Crystal  Space group  System  Functional  Result
triclinic NO2 (nitrogen dioxide)  P-1, no. 2  at 6 GPa  HSE06+D3  longest distance from O to its first shell of neighbours 1.187 Å; change in volume -23.19 %
C18H10F3NO6S4  P-1  at 2 GPa  rVV10  longest distance from O to its first shell of neighbours 1.465 Å; change in volume -9.561 %
orthorhombic C6H6O7  P212121, no. 19  at 0.5 GPa  r2SCAN+D3(BJ)  longest distance from O to its first shell of neighbours 1.425 Å; change in volume -2.356 %
monoclinic Sr3MoO6  P21/c, no. 14  at 4 GPa  DFT-r2SCAN  longest distance from O to its first shell of neighbours 1.934 Å; change in volume -3.138 %
triclinic C13H12Cl2N2OZn  P-1, no. 2  at 2 GPa  HSE06+D3  longest distance from O to its first shell of neighbours 1.424 Å; change in volume -11.54 %
orthorhombic Ca7In3O2  Cmmm, no. 65  at 0.5 GPa  DFT-r2SCAN  longest distance from O to its first shell of neighbours 2.462 Å; change in volume -0.968 %
monoclinic C7H10O5  P21, no. 4  at 1.5 GPa  r2SCAN+D3(BJ)  longest distance from O to its first shell of neighbours 1.473 Å; change in volume -8.277 %
orthorhombic LiTaO3 (lithium tantalate)  Pnma, no. 62  at 12 GPa  DFT-HSE06  longest distance from O to its first shell of neighbours 2.117 Å; change in volume -17.36 %
karrooite (magnesium dititanate)  -  -0.8% biaxial strain in the (010) plane  DFT-r2SCAN  longest distance from O to its first shell of neighbours 2.188 Å; strain normal to the (010) plane 0.682 %
orthorhombic antiperovskite Ca3SiO  Pnma, no. 62  -0.5% biaxial strain in the (010) plane  DFT-HSE06  longest distance from O to its first shell of neighbours 2.372 Å; strain normal to the (010) plane 0.230 %
monoclinic C2H4O2SSe  Pc, no. 7  at 4.5 GPa  r2SCAN+D3(BJ)  longest distance from O to its first shell of neighbours 1.447 Å; change in volume -15.08 %
orthorhombic Nb2MoO8  Cmm2, no. 35  +1% biaxial strain in the (001) plane  DFT-HSE06  longest distance from O to its first shell of neighbours 2.231 Å; strain normal to the (001) plane -0.464 %
SeO2  P212121  at 1 GPa  HSE06+D3  longest distance from O to its first shell of neighbours 1.841 Å; change in volume -4.928 %
La2NiO4  Cmce  at 2.5 GPa  DFT-PBEsol  longest distance from O to its first shell of neighbours 2.332 Å; change in volume -1.732 %
monoclinic As2SO2  C2, no. 5  +4.5% biaxial strain in the (001) plane  HSE06+D3  longest distance from O to its first shell of neighbours 1.807 Å; strain normal to the (001) plane -1.244 %
orthorhombic Pd3ZnO6  Cmmm, no. 65  -0.5% uniaxial strain along [010]  DFT-HSE06  longest distance from O to its first shell of neighbours 2.160 Å; mean transverse strain 0.159 %